According to DFT-r2SCAN, the Na4GaAl2Ge3O12Br (111) surface [#9] (remark: may be polar) has a surface energy of 1.20 J/m².

At the DFT-r2SCAN level, the A15 Zr3Hg (211) surface shows a surface energy of 1.80 J/m².

At the DFT-r2SCAN level, the PdAl (100) surface [#198] shows a surface energy of 1.52 J/m².

According to DFT-r2SCAN, the Ti4Zn2O (331) surface [#227] has a surface energy of 2.03 J/m².